Simulation summary

Formula & Case & Theory & Remark & (+2/0) charge-transition level measured from the valence-band top of bixbyite In$_{2}$O$_{3}$ [eV] \\
\hline
O vacancy in the near-interface region of amorphous Al$_{2}$O$_{3}$ on (001)-oriented bixbyite In$_{2}$O$_{3}$ & 1.9 Å deep in a-Al$_{2}$O$_{3}$, measured from interface 1 & HSE06 & one site in one model; one charge is only metastable; includes a wider rearrangement of the stack; a lower structure may be missing; this method missed its lab check & 4.36 \\